DFT results

Task: estimate the r2SCAN+rVV10 result for Pu3BiK4S8 in R-3m, no. 166.
Answer: unsigned on-site spin magnetic moment (Pu, w/ SOC) 4.57 μ_B and net spin moment μS from a spin-orbit calculation 14.55 μB per formula unit